Simulation summary

1st TS of In-P scission in InP wet etching (etchant HCl, water solvent, cluster model In(OH)2(H2O)-PH2), 3 further explicit waters, etchant at 1 mol/L, its parts already together, a path on which the metal first binds the new group; at this point: In-Cl forms and In-O breaks by B3LYP-D4/C-PCM => In(central)–P(leaving) bond length 2.502 Å, magnitude of the imaginary wavenumber 42 cm-1, length of the forming In–Cl bond 3.128 Å, ∠(incoming group···central atom–leaving group) 90 °